{"formula": "chalcopyrite GaAgSe2 (101) surface", "xc": "r2SCAN+rVV10", "surface energy γ [J/m2]": 0.49}
{"formula": "3R-WS2 (0001) surface", "sg": "R3m", "xc": "r2SCAN+rVV10", "surface energy γ [J/m2]": 0.19}
{"formula": "CuMg3AlTe5", "sg": "P21", "case": "Ni on Cu's site", "xc": "r2SCAN+rVV10, against HSE06's band edges", "E_C − E_D [eV]": 2.01, "acceptor level above the VBM [eV]": 2.07, "deepest defect transition level, from the nearer of the VBM and CBM [eV]": 0.72, "peak position of the acceptor luminescence band [eV]": 1.83, "classical carrier capture barrier ΔE_b [eV]": 4.63}
{"formula": "W6OBr3Cl7", "sg": "R32", "xc": "r2SCAN+rVV10", "magnetic moment per atom [μ_B/atom]": 0.00}